Computed values

monoclinic W₅MoTa₁₂ (Cm, monoclinic), pair in the middle configuration
functional: OFR2
N(E) within ~0.4 eV of EF: 0.956 states/eV per atom

monoclinic SnHgPb₂Te₂Se₂ (P2/m, monoclinic)
functional: r²SCAN
N(E) within ~0.4 eV of EF: 0.234 states/eV per atom

Zr4VC2N3 (Imm2), neutral C-on-N antisite (site 3 of 3), 30-atom cell
functional: HSE06
N(E) within ~0.4 eV of EF: 0.303 states/eV per atom

Ba2MgAg7 (P-4m2), Au substituting for Mg, 1 in 4
functional: LDA
N(E) within ~0.4 eV of EF: 0.365 states/eV per atom

cubic Co₂Np (Fd-3m, cubic), La_{Np} defect, x_La = 25%
functional: PBEsol
remark: doubtful
N(E) within ~0.4 eV of EF: 1.840 states/eV per atom
spin polarization near EF: 49.68 %
total magnetic moment per cell: 5.608 μ_B
highest spin magnetic moment among all atomic sites: 2.512 μ_B

CaCuBN (P4/nmm), Cd substituting for Ca, 1 in 8
functional: PBEsol
N(E) within ~0.4 eV of EF: 0.263 states/eV per atom

Pb3CdSn2Te6 (Pm), neutral Te vacancy (next to 2 Cd, 2 Pb and 2 Sn), 24-atom cell
functional: PBEsol
N(E) within ~0.4 eV of EF: 0.209 states/eV per atom

Zr3Cr8Al (P3m1), neutral Al-on-Cr antisite (site 1 of 4), 36-atom cell
functional: HISS
N(E) within ~0.4 eV of EF: 0.672 states/eV per atom

tetragonal Pd₉Nb₂Sb (P4/mmm, tetragonal), Sb_{Pd} (q = 0) defect (site 1 of 4), supercell size: 24 atoms
functional: PBEsol
N(E) within ~0.4 eV of EF: 0.663 states/eV per atom

trigonal TaHf₄Se₁₀ (P-3m1, trigonal), Cl_{Se} defect (site 1 of 5), substituted fraction x = 1/40
functional: rVV10
N(E) within ~0.4 eV of EF: 0.277 states/eV per atom

orthorhombic Cu₄LaCa₂Si₄ (Immm, orthorhombic), Va_{Cu} (q = 0) defect (4-fold site), supercell size: 33 atoms
functional: HISS
N(E) within ~0.4 eV of EF: 0.337 states/eV per atom

triclinic LiO₈ (P-1, triclinic)
functional: LDA
remark: doubtful: a missing or small moment may come from starting with too little spin, or none
N(E) within ~0.4 eV of EF: 0.325 states/eV per atom